Formula	Symmetry	Case	experiment	Theory	Energy of formation [eV per atom]
Ba$_2$IrGa	Amm2, no. 38	-	-	r²SCAN	-0.40
Ni$_2$GaAs	Pmn2$_1$, no. 31	non-spin-polarized	-	r²SCAN	-0.33
Sn$_3$Se$_2$S	P2$_1$/m, no. 11	-	-	vdW-DF-cx	-0.47
Li3Pd4Pb	P4/mmm	-	-	r²SCAN	-0.43
Fr3BP2	P21/c	-	-	r²SCAN+rVV10	-0.50
Ca$_2$Lu$_5$As$_5$	I4/mmm, no. 139	-	-	r²SCAN	-1.38
CsOH	R3m, no. 160	-	CsOH (Cmcm): formation enthalpy -416.2 kJ/mol (298.15 K)	r²SCAN	-1.36
Li$_3$TlSe	I4/mmm, no. 139	-	-	PBE	-0.77